Within CCSD(T)//ωB97X-D3(BJ), Ir(CH2CHCH2)(CO)3 + N2O → IrO(CH2CHCH2)(CO)3 + N2 (O transfer, gas phase) (remark: the same calculation in ωB97M-V missed its lab check on transition metals' reaction enthalpies; a species has a lower, rearranged form) is found to have a ΔHr(T = 298 K) of -30.2 kJ/mol.